Crystal; Case; Method; Remark; Result
amorphous form of InGaZnO₄; "O atom (bonded to 1 In, 2 Ga and 1 Zn; 2.89 Å from the defect) at an O vacancy (charge 0; the missing O was bonded to 2 In, 1 Ga and 1 Zn; nearest metals In at 1.8 Å, Zn at 1.9 Å, Ga at 2.2 Å, In at 2.7 Å and Zn at 3.2 Å)"; HSE06 on r²SCAN geometries; "such values missed their lab check; a learned potential made the glass"; oxygen-17 quadrupolar coupling C_Q -2.87 MHz
amorphous In-Ga-Zn oxide (In:Ga:Zn = 5:1:3); "O atom (bonded to 4 In; 3.11 Å from the defect) at an O vacancy (charge 0; the missing O was bonded to 2 In and 1 Zn; nearest metals In at 1.4 Å, In at 2.1 Å, Zn at 2.2 Å, In at 3.2 Å and Zn at 3.3 Å)"; r²SCAN; "such values missed their lab check; a learned potential made the glass"; "oxygen-17 quadrupolar coupling C_Q 2.42 MHz; asymmetry parameter η of the electric field gradient tensor 0.82"
amorphous InGaZnO_x (In/Ga/Zn molar ratio 1/1/2); "O atom (neighbours Ga at 1.91 Å (which has 4 O), Zn at 2.01 Å (4 O), Zn at 2.06 Å (3 O), In at 2.19 Å (4 O); 2.62 Å from the defect) at an O vacancy holding one H (charge +1; as H on metal; the missing O was bonded to 2 In and 2 Zn; nearest metals Zn at 1.8 Å, In at 2.1 Å, In at 2.3 Å, Zn at 2.5 Å and In at 3.1 Å)"; LAK on r²SCAN geometries; "such values missed their lab check; a learned potential made the glass"; "oxygen-17 quadrupolar coupling C_Q -3.29 MHz; asymmetry parameter η of the electric field gradient tensor 0.11"
amorphous oxide of In and Ga in the atomic ratio 3:1; O atom (bonded to 3 In and 1 Ga at 1.92 to 2.33 Å), quenched sample no. 1, free of defects; r²SCAN with semicore states; "such values missed their lab check; a learned potential made the glass"; oxygen-17 quadrupolar coupling C_Q 0.97 MHz
amorphous InGaZnO_x (In/Ga/Zn molar ratio 2/3/1); "O atom (bonded to 1 In, 1 Ga and 1 Zn; to 1 In and 2 Ga without the defect; 2.58 Å from the defect) at interstitial H (charge -1; as H on metal; nearest metals Ga at 1.6 Å, Zn at 1.7 Å, Ga at 2.5 Å, Ga at 3.0 Å and In at 3.0 Å)"; HSE06 on r²SCAN geometries; "such values missed their lab check; a learned potential made the glass; usually not the lowest form at this charge; includes a lasting rearrangement of the glass; the sign means little, as η is near 1"; oxygen-17 quadrupolar coupling C_Q 4.07 MHz
amorphous Ga-Zn oxide (Ga:Zn = 1:2); "O atom (bonded to 1 Ga and 2 Zn; 2.91 Å from the defect) at interstitial H (charge -1; as H on metal; nearest metals Zn at 1.6 Å, Zn at 1.6 Å, Zn at 2.6 Å, Zn at 2.8 Å and Zn at 3.5 Å)"; r²SCAN; "such values missed their lab check; a learned potential made the glass; usually not the lowest form at this charge; includes a lasting rearrangement of the glass"; "oxygen-17 quadrupolar coupling C_Q 3.12 MHz; asymmetry parameter η of the electric field gradient tensor 0.28"
amorphous InGaZnO_x (In/Ga/Zn molar ratio 1/2/1); "O atom (bonded to 2 In and 1 Ga; 3.38 Å from the defect) at an O vacancy (charge +2; the missing O was bonded to 1 In and 2 Ga; nearest metals In at 1.8 Å, Ga at 1.9 Å, Ga at 2.2 Å, Ga at 3.5 Å and Zn at 3.7 Å)"; LAK on r²SCAN geometries; "such values missed their lab check; a learned potential made the glass; includes a lasting rearrangement of the glass"; oxygen-17 quadrupolar coupling C_Q 3.83 MHz
amorphous oxide of In and Ga in the atomic ratio 1:2; "O atom (bonded to 3 Ga; to 1 In and 2 Ga without the defect; 2.37 Å from the defect) at an O vacancy holding two H (charge 0; as two H on metals; the missing O was bonded to 4 Ga; nearest metals Ga at 1.6 Å, Ga at 2.1 Å, Ga at 2.3 Å, Ga at 2.3 Å and Ga at 3.2 Å)"; r²SCAN; "such values missed their lab check; a learned potential made the glass"; "oxygen-17 quadrupolar coupling C_Q -3.50 MHz; asymmetry parameter η of the electric field gradient tensor 0.64"
amorphous In-Ga-Zn oxide (In:Ga:Zn = 4:2:3); "O atom (bonded to 2 In and 1 Zn; 2.62 Å from the defect) at an O vacancy holding two H (charge 0; as two H on metals; the missing O was bonded to 4 In; nearest metals In at 2.1 Å, In at 2.2 Å, In at 2.6 Å, In at 2.6 Å and In at 3.3 Å)"; r²SCAN; "such values missed their lab check; a learned potential made the glass"; "oxygen-17 quadrupolar coupling C_Q 4.54 MHz; asymmetry parameter η of the electric field gradient tensor 0.12"
amorphous form of In₂O₃; "O atom (bonded to 4 In; to 3 In without the defect; 3.24 Å from the defect) at interstitial H (charge -1; as H on metal; nearest metals In at 1.9 Å, In at 1.9 Å, In at 2.7 Å, In at 2.7 Å and In at 3.4 Å)"; r²SCAN; "such values missed their lab check; a learned potential made the glass; usually not the lowest form at this charge; includes a lasting rearrangement of the glass"; "oxygen-17 quadrupolar coupling C_Q -2.19 MHz; asymmetry parameter η of the electric field gradient tensor 0.83"
amorphous Ga2O3; O atom (bonded to 3 Ga at 1.87 to 2.06 Å), defect-free, quenched sample 1; r²SCAN with semicore states; "such values missed their lab check; a learned potential made the glass"; oxygen-17 quadrupolar coupling C_Q -4.22 MHz
amorphous InGaZnO_x (In/Ga/Zn molar ratio 5/1/6); O atom (bonded to 1 Ga and 2 Zn at 1.82 to 1.95 Å), quenched sample no. 3, free of defects; HSE06 on r²SCAN geometries; "such values missed their lab check; a learned potential made the glass"; oxygen-17 quadrupolar coupling C_Q 3.65 MHz